Simulation summary

We ran r²SCAN+SOC on VIr₅ (100) in Cmmm, #65 (3.8-Å-thick slab) and found that its N(E) within ~0.2 eV of EF is 1.476 states/eV per atom.
When Sc₆Sn₂Si (101̄0) in P6̄2m, #189 (6.6-Å-thick slab) is calculated with HSE06 hybrid DFT, the N(E) within ~0.2 eV of EF is 0.946 states/eV per atom.
We ran DFT (PBEsol) on YIrPtSi₂ in P4/nmm, #129 and found that its N(E) within ~0.2 eV of EF is 0.331 states/eV per atom, its Hill-averaged shear modulus GH is 79.84 GPa, its Hill Young's modulus EH is 209.5 GPa, its elastic constant C11 is 291.5 GPa, its elastic constant C12 is 126.9 GPa and its elastic constant C13 is 141.5 GPa.
When ordered Ba₀.₅Sr₀.₅Al in Cmcm, #63 is calculated with DFT (PBEsol), the N(E) within ~0.2 eV of EF is 0.688 states/eV per atom.
When the (110) surface of Zr2AuAg in P4mm (7.4 Å film) is calculated with HSE06 hybrid DFT, the N(E) within ~0.2 eV of EF is 0.556 states/eV per atom.
We ran r2SCAN meta-GGA on Co₂AgCu₂Al₅ (010) in Cm, #8 (8.0-Å-thick slab) and found that its N(E) within ~0.2 eV of EF is 0.440 states/eV per atom.
We ran r2SCAN meta-GGA on the (100) surface of Ca4Zn3In in I4/mmm (7.8 Å film) and found that its N(E) within ~0.2 eV of EF is 0.808 states/eV per atom.
When Heusler MgNi₂Sb is calculated with DFT-LDA, the N(E) within ~0.2 eV of EF is 0.433 states/eV per atom and the average vF is 6.136 10⁵ m/s.
We ran DFT (PBEsol) on fluorite-type PtAl₂ (311) in Fm3̄m, #225 (3.6-Å-thick slab) and found that its N(E) within ~0.2 eV of EF is 0.679 states/eV per atom.
We ran r²SCAN+SOC on Ta₄Ga₂N (100) in Pbam, #55 (7.2-Å-thick slab) and found that its N(E) within ~0.2 eV of EF is 0.615 states/eV per atom.
When MoIr₂ in Cmcm, #63 is calculated with DFT-LDA, the N(E) within ~0.2 eV of EF is 0.655 states/eV per atom.
When ordered Ba₀.₇₅Sr₀.₂₅ (112̄0) in P6̄m2, #187 (6.4-Å-thick slab) is calculated with DFT (PBEsol), the N(E) within ~0.2 eV of EF is 1.671 states/eV per atom.
We ran DFT (PBEsol) on PtNi₂CuAl₄ (110) in P4mm, #99 (10.3-Å-thick slab) and found that its N(E) within ~0.2 eV of EF is 0.372 states/eV per atom.
When YbPtGe (001) in Pnma, #62 (14.9-Å-thick slab) is calculated with HSE06 hybrid DFT (remark: doubtful), the N(E) within ~0.2 eV of EF is 0.422 states/eV per atom.
We ran r2SCAN meta-GGA on SrPdSb (112̄0) in P6̄m2, #187 (6.8-Å-thick slab) and found that its N(E) within ~0.2 eV of EF is 0.840 states/eV per atom.
We ran PBEsol+SOC on ZrAu2Ga in Fm-3m (remark: doubtful) and found that its N(E) within ~0.2 eV of EF is 0.376 states/eV per atom and its average vF is 6.879 10⁵ m/s.
When MnSi₂ in I4/mmm, #139 is calculated with OFR2, the N(E) within ~0.2 eV of EF is 0.242 states/eV per atom, the average vF is 4.537 10⁵ m/s, the near-EF spin polarization is 76.79 % and the maximum local spin moment is 1.057 μB.
We ran r²SCAN+SOC on Sc₂Cu₂Sn (110) in Cmmm, #65 (15.8-Å-thick slab) and found that its N(E) within ~0.2 eV of EF is 0.732 states/eV per atom.
We ran MGGAC on the (10-11) surface of Ca4Au2Ge in R-3m (8.6 Å film) and found that its N(E) within ~0.2 eV of EF is 0.365 states/eV per atom.
We ran r2SCAN meta-GGA on IrCo₇Ni₂ in C2/m, #12 and found that its N(E) within ~0.2 eV of EF is 0.978 states/eV per atom, its near-EF spin polarization is -65.67 % and its maximum local spin moment is 1.985 μB.
We ran r2SCAN meta-GGA on K2NiF4-type K₂CoF₄ in I4/mmm, #139 and found that its N(E) within ~0.2 eV of EF is 0.567 states/eV per atom, its near-EF spin polarization is -100 % and its maximum local spin moment is 2.747 μB.
We ran HSE06 hybrid DFT on Sc₂FeAg (110) in P4/mmm, #123 (4.4-Å-thick slab) (remark: doubtful) and found that its N(E) within ~0.2 eV of EF is 0.920 states/eV per atom.
When YRh₂Bi₂ (010) in Pmmn, #59 (4.7-Å-thick slab) is calculated with HSE06 hybrid DFT (remark: doubtful), the N(E) within ~0.2 eV of EF is 0.471 states/eV per atom.
When the (110) surface of IrRhNi2Al4 in P4/mmm (4.1 Å film) is calculated with HSE06 hybrid DFT (remark: doubtful), the N(E) within ~0.2 eV of EF is 0.386 states/eV per atom.
When TiRuRhZn (110) in F4̄3m, #216 (10.6-Å-thick slab) is calculated with r²SCAN+SOC, the N(E) within ~0.2 eV of EF is 0.504 states/eV per atom.
When Ga₃PSb₂ in P3m1, #156 is calculated with DFT (PBEsol), the N(E) within ~0.2 eV of EF is 0.051 states/eV per atom.
When FePtPdNi in I-4m2 is calculated with BEEF-vdW, the N(E) within ~0.2 eV of EF is 0.936 states/eV per atom, the average vF is 2.790 10⁵ m/s, the near-EF spin polarization is -56.74 % and the maximum local spin moment is 3.047 μB.
When PtNi₅ (110) in P4/mmm, #123 (3.6-Å-thick slab) is calculated with r2SCAN meta-GGA, the N(E) within ~0.2 eV of EF is 1.288 states/eV per atom, the near-EF spin polarization is -74.83 % and the maximum local spin moment is 0.925 μB.
We ran r2SCAN meta-GGA on SrCa₂Ga₂ (100) in I4/mmm, #139 (14.5-Å-thick slab) and found that its N(E) within ~0.2 eV of EF is 0.725 states/eV per atom.
We ran r²SCAN+rVV10 on RhNi₃Si₂ (010) in Pmc2₁, #26 (20.7-Å-thick slab) and found that its N(E) within ~0.2 eV of EF is 0.284 states/eV per atom.
When the (110) surface of Sc5Co4Ga in P4/mmm (6.6 Å film) is calculated with HSEsol, the N(E) within ~0.2 eV of EF is 0.379 states/eV per atom, the near-EF spin polarization is -9.35 % and the maximum local spin moment is 1.733 μB.
We ran HSE06 hybrid DFT on TiNb₂ (110) in I4/mmm, #139 (11.5-Å-thick slab) and found that its N(E) within ~0.2 eV of EF is 1.141 states/eV per atom.